Computed values

otherwise H-covered Ge(001)-2×1, band of the antisymmetric deformation of GeH3 bonded to Ge (2 modes per cell) at the reacting site before the step GeH3* → GeH* + H2(g) (at the two atoms of one dimer (Ge-GeH3 and Ge-H)), 2.6 nm² cell | rev-vdW-DF2 | intensity-weighted centroid of the harmonic frequencies: 845 1/cm
amorphous WO3 with 4.1 OH per nm² (a model of tungsten's native oxide), reaction Hf(MeCp)2Me(OMe) → Hf(MeCp)2(OMe)* + Me* (Hf(MeCp)2Me(OMe) = methoxo(methyl)bis(methylcyclopentadienyl)hafnium), 1.46 nm² cell | r2SCAN+rVV10 (remark: this method missed its lab check on barriers; a lower path may exist; one patch of a glass that a learned potential made) | barrier height measured from the adsorbed state: 1.34 eV | energy of the transition state with respect to the separated reactants: -0.07 eV